First-principles data

According to scalar-relativistic MP2, the Al–Xe pair (neutral atoms, isolated) (ΔE = E_pair − ΣE_atom, lowest electronic state identified) (remark: not checked against measurements) has an interaction energy (1.2 Å apart) of 67.81 eV, an interaction energy (1.3 Å apart) of 49.06 eV, an interaction energy (1.4 Å apart) of 35.39 eV, an interaction energy (1.5 Å apart) of 25.40 eV, an interaction energy (1.6 Å apart) of 18.17 eV and an interaction energy (1.8 Å apart) of 9.303 eV. According to scalar-relativistic LDA, the Ne–Ta pair (neutral atoms, isolated) (ΔE = E_pair − ΣE_atom, lowest electronic state identified) (remark: not checked against measurements; lacks spin-orbit coupling, which matters here) has an interaction energy (1.4 Å apart) of 12.05 eV, an interaction energy (1.5 Å apart) of 7.481 eV, an interaction energy (1.6 Å apart) of 4.668 eV, an interaction energy (1.8 Å apart) of 1.774 eV, an interaction energy (2 Å apart) of 0.658 eV and an interaction energy (2.2 Å apart) of 0.260 eV. At the scalar-relativistic LDA level, the N–In pair (neutral atoms, isolated) (ΔE = E_pair − ΣE_atom, lowest electronic state identified) (remark: not checked against measurements) shows an interaction energy (0.15 Å apart) of 11201.2 eV, an interaction energy (0.2 Å apart) of 6530.6 eV, an interaction energy (0.25 Å apart) of 4057.9 eV, an interaction energy (0.3 Å apart) of 2652.2 eV, an interaction energy (0.35 Å apart) of 1821.9 eV and an interaction energy (0.4 Å apart) of 1305.8 eV. According to scalar-relativistic LDA, the Na–Pb pair (neutral atoms, isolated) (ΔE = E_pair − ΣE_atom, lowest electronic state identified) (remark: not checked against measurements; lacks spin-orbit coupling, which matters here) has an interaction energy (0.9 Å apart) of 183.3 eV, an interaction energy (1 Å apart) of 117.8 eV, an interaction energy (1.1 Å apart) of 75.73 eV, an interaction energy (1.2 Å apart) of 49.17 eV, an interaction energy (1.3 Å apart) of 32.37 eV and an interaction energy (1.4 Å apart) of 21.59 eV. At the scalar-relativistic ωB97M-V level, the C–Re pair (neutral atoms, isolated) (ΔE = E_pair − ΣE_atom, lowest electronic state identified) (remark: not checked against measurements) shows an interaction energy (0.5 Å apart) of 683.6 eV, an interaction energy (0.6 Å apart) of 379.0 eV and an interaction energy (0.7 Å apart) of 215.7 eV. At the scalar-relativistic r2SCAN level, the Li–Ca pair (neutral atoms, isolated) (ΔE = E_pair − ΣE_atom, lowest electronic state identified) (remark: not checked against measurements) shows an interaction energy (2.2 Å apart) of 0.836 eV, an interaction energy (2.4 Å apart) of 0.420 eV, an interaction energy (2.6 Å apart) of 0.137 eV, an interaction energy (2.8 Å apart) of -0.183 eV and an interaction energy (3 Å apart) of -0.363 eV. According to scalar-relativistic PBE0, an isolated pair of neutral Zr and I atoms (lowest electronic state found, relative to the separate atoms) (remark: not checked against measurements) has an interaction energy (1.4 Å apart) of 58.03 eV, an interaction energy (1.5 Å apart) of 39.38 eV, an interaction energy (1.6 Å apart) of 26.18 eV, an interaction energy (1.8 Å apart) of 10.06 eV, an interaction energy (2 Å apart) of 2.229 eV and an interaction energy (2.2 Å apart) of -1.437 eV. At the scalar-relativistic ωB97M-V level, the H–Al pair (neutral atoms, isolated) (ΔE = E_pair − ΣE_atom, lowest electronic state identified) (remark: not checked against measurements) shows an interaction energy (0.25 Å apart) of 216.5 eV, an interaction energy (0.3 Å apart) of 149.2 eV, an interaction energy (0.35 Å apart) of 108.5 eV, an interaction energy (0.4 Å apart) of 82.37 eV, an interaction energy (0.45 Å apart) of 64.52 eV and an interaction energy (0.5 Å apart) of 51.36 eV. At the scalar-relativistic r2SCAN level, the Si–Kr pair (neutral atoms, isolated) (ΔE = E_pair − ΣE_atom, lowest electronic state identified) (remark: not checked against measurements) shows an interaction energy (0.5 Å apart) of 1045.0 eV, an interaction energy (0.6 Å apart) of 592.7 eV, an interaction energy (0.7 Å apart) of 353.9 eV, an interaction energy (0.8 Å apart) of 227.0 eV, an interaction energy (0.9 Å apart) of 153.2 eV and an interaction energy (1 Å apart) of 105.8 eV. At the scalar-relativistic ωB97M-V level, the H–Ti pair (neutral atoms, isolated) (ΔE = E_pair − ΣE_atom, lowest electronic state identified) (remark: not checked against measurements) shows an interaction energy (0.6 Å apart) of 38.34 eV, an interaction energy (0.7 Å apart) of 22.64 eV, an interaction energy (0.8 Å apart) of 13.71 eV, an interaction energy (0.9 Å apart) of 8.228 eV, an interaction energy (1 Å apart) of 4.666 eV and an interaction energy (1.1 Å apart) of 2.241 eV. At the scalar-relativistic MP2 level, an isolated pair of neutral Ga and Pd atoms (lowest electronic state found, relative to the separate atoms) (remark: not checked against measurements) shows an interaction energy (0.7 Å apart) of 642.1 eV, an interaction energy (0.8 Å apart) of 389.9 eV, an interaction energy (0.9 Å apart) of 244.4 eV, an interaction energy (1 Å apart) of 155.1 eV, an interaction energy (1.1 Å apart) of 97.03 eV and an interaction energy (1.2 Å apart) of 59.40 eV. According to scalar-relativistic r2SCAN, the S–Nb pair (neutral atoms, isolated) (ΔE = E_pair − ΣE_atom, lowest electronic state identified) (remark: not checked against measurements) has an interaction energy (1.1 Å apart) of 71.45 eV, an interaction energy (1.2 Å apart) of 45.32 eV, an interaction energy (1.3 Å apart) of 27.85 eV, an interaction energy (1.4 Å apart) of 15.98 eV, an interaction energy (1.5 Å apart) of 8.002 eV and an interaction energy (1.6 Å apart) of 2.655 eV. At the scalar-relativistic r2SCAN level, the Pd–Cs pair (neutral atoms, isolated) (ΔE = E_pair − ΣE_atom, lowest electronic state identified) (remark: not checked against measurements) shows an interaction energy (2.4 Å apart) of -1.856 eV. At the scalar-relativistic Hartree-Fock level, the Ca–Ag pair (neutral atoms, isolated) (ΔE = E_pair − ΣE_atom, lowest electronic state identified) (remark: not checked against measurements) shows an interaction energy (0.6 Å apart) of 962.6 eV, an interaction energy (0.7 Å apart) of 556.0 eV, an interaction energy (0.8 Å apart) of 327.9 eV, an interaction energy (0.9 Å apart) of 202.3 eV, an interaction energy (1 Å apart) of 130.1 eV and an interaction energy (1.1 Å apart) of 86.10 eV. According to scalar-relativistic PBE0, the Pd–Re pair (neutral atoms, isolated) (ΔE = E_pair − ΣE_atom, lowest electronic state identified) (remark: not checked against measurements; lacks spin-orbit coupling, which matters here) has an interaction energy (1.1 Å apart) of 148.4 eV, an interaction energy (1.2 Å apart) of 91.03 eV, an interaction energy (1.3 Å apart) of 55.79 eV, an interaction energy (1.4 Å apart) of 34.11 eV, an interaction energy (1.5 Å apart) of 20.85 eV and an interaction energy (1.6 Å apart) of 12.81 eV. At the scalar-relativistic ωB97M-V level, the Ni–Kr pair (neutral atoms, isolated) (ΔE = E_pair − ΣE_atom, lowest electronic state identified) (remark: not checked against measurements) shows an interaction energy (0.25 Å apart) of 10282.0 eV, an interaction energy (0.3 Å apart) of 6795.1 eV, an interaction energy (0.35 Å apart) of 4488.0 eV, an interaction energy (0.4 Å apart) of 3088.5 eV, an interaction energy (0.45 Å apart) of 2215.3 eV and an interaction energy (0.5 Å apart) of 1621.3 eV.